Calculated properties

formula; symmetry; theory; remark; E_f [eV atom⁻¹]
In2Al4Sb3As3; Cm, no. 8; PBEsol; -; -0.20
samarium iron boride (Sm4Fe3B5); C2/m, no. 12; PBE; -; -0.09
tungsten tin sulfide (WSnS4); Pmma, no. 51; LDA; doubtful: it includes the strain energy of another functional's geometry; -0.45
platinum germanide (Pt2Ge); P63/mmc, no. 194; PBE; doubtful; -0.22
IrNiSi2; Pmm2; r²SCAN; -; -0.48
calcium titanium tantalum oxide (Ca2TiTaO6); P4/mmm, no. 123; MACE-MPA-0 (machine-learned potential); -; -3.12
vanadium chloride (VCl); Fm-3m, no. 225; PBEsol; not the ground state; 0.21
BiLiOS; P4/nmm, no. 129; LDA; -; -1.31
ZrTa2IrCo8; Cm; PET-OMat-S (machine-learned potential); -; -0.27
BaCaSn2O6; P4/mmm; r²SCAN; -; -2.40
Ag4Ga7Al intermetallic; Amm2, no. 38; WC; -; 0.03
Pb2ZrHfO6; P4mm; PBE; -; -2.54